First-principles data

1. monoclinic ZrO2 [P21/c], interstitial F next to interstitial H, charge -1, spin 1/2, about C1 symmetry, nucleus: Zr with 7 O at 2.11 to 2.30 Å and 1 H at 2.43 Å, with the most spin: HSE (remark: hardly checked against measurements for such a metal; this charge is never the stable one; the orbital term is left out, and may be large; the isotropic part lacks core polarization) axial hyperfine parameter b of ⁹¹Zr (defined by A∥ = a + 2b) -10.6 MHz